HfO2(-111) (monoclinic, clean surface), surface Hf atom (bonded to 6 O, and to O of the adsorbate; 1.3 Å below the adsorbate-free surface's top heavy atom; one of 2 alike) beside reacted acetylacetone (enol) (split into C5H7O2 (on Hf) and H (on O)), 0.76 nm⁻² coverage by r²SCAN ΔSCF on r²SCAN+rVV10 geometries (remark: its lab check passed, but had no case like this; other products may be lower; less sure for a transition metal in a compound) → ΔBE(Hf 4f7/2) vs. the substrate peak 0.09 eV, initial-state term of ΔE_B(Hf 4f7/2) relative to the substrate line 0.03 eV, ΔBE_final(Hf 4f7/2) vs. substrate peak 0.06 eV